Simulation summary

Au2 C2 K3 N2 [C2/m, monoclinic] / r²SCAN / mass density 4.17 g/cm3 / formation energy with respect to competing phases 124 meV per atom / crystal binding energy relative to isolated atoms 4.12 eV atom⁻¹ / density of states at the Fermi level 0.05 per eV per atom
Li2 S6 Ti3 [R-3, rhombohedral] / r²SCAN+rVV10 / enthalpy of formation -1.64 eV atom⁻¹
Al2 Ca1 Si2 [P-3m1, trigonal] / r²SCAN / mass density 2.37 g/cm3 / formation energy with respect to competing phases -69 meV per atom / density of states at the Fermi level 0.09 per eV per atom
LiCuCN2 [Cmme] / r²SCAN, of the electrons alone, at long wavelengths / optical refractive index 1.977 / n_max − n_min 0.309
MoTeS [P63mc] / HSE06+D3 / theoretical energy band gap 0.71 eV
Cl4 P1 S1 Zr4 [P-3m1, trigonal] / r²SCAN / degree of current spin polarization (negative when minority-spin dominated) 0.0 % / ħω_p (largest principal component) 5.49 eV / ρλ 19.8 10⁻¹⁶ Ω m² / best-axis ρλ product 13.2 10⁻¹⁶ Ω m² / root-mean-square band velocity at EF 7.85 10⁵ m/s
Ba1 F6 Sn1 [R-3, rhombohedral], temperature: 300 / Boltzmann equation in PET-MAD, on a structure that the potential relaxed and DFT didn't / relative coherence contribution to the lattice thermal conductivity at 300 K (BTE, machine-learned potential) 13 % / τ_4ph⁻¹/τ_tot⁻¹ for heat-carrying phonons at T = 300 K (machine-learned potential, Boltzmann equation) 16 % / phonon mean-free-path at a normalised accumulated thermal conductivity of 0.5 at 300 K (Peierls–Boltzmann equation, ML interatomic potential) 5.4 nm
Mo1 Zn9 [R-3m, rhombohedral] / r²SCAN / magnetic moment 0.00 Bohr magnetons per atom
LiZr2Te2S [R-3m] / HSE06 / cell volume per atom 22.0 Å^3/atom
α-MnS [Fm-3m, cubic] / HSE06+D3 / largest site-resolved magnetic moment 4.37 μ_B / magnetization 0.00 T / FM stabilisation energy against the most favourable competing order -96 meV per magnetic atom; vs lab value: ordered moment 5 μB (α, for Mn, low temperature, neutron diffraction)
RhSbAs [P21/c] / r²SCAN / mass density 8.38 g/cm3 / crystal binding energy relative to isolated atoms 4.10 eV atom⁻¹ / density of states at the Fermi level 0.058 per eV per atom; vs lab value: density 8.55 g/cm³ (arsenopyrite, 298 K)
Cs1 F6 Ta1 [R-3, rhombohedral] / r²SCAN, of the electrons alone, at long wavelengths / optical refractive index 1.463 / n_max − n_min 0.019
Br1 I1 Zr1 [Pnma, orthorhombic] / r²SCAN / conduction-band density of states effective mass 5.89 m_e / m*e along the lightest axis 0.38 m_e / m*e along the heaviest axis 16.72 m_e / splitting between the lowest and next conduction bands at the conduction band minimum 0.11 eV / density of states effective mass of holes mdh 1.48 m_e / lowest hole effective mass in any crystal direction 0.84 m_e
Ga1 N1 / r²SCAN / magnetic moment 0.00 Bohr magnetons per atom
P2 Sr1 [P2_1/c, monoclinic] / r²SCAN / electronic dielectric permittivity εel (r2SCAN meta-GGA) 8.51
Bi2 Sn2 Te5 [P-3m1, trigonal] / optB86b-vdW / magnetic moment 0.00 Bohr magnetons per atom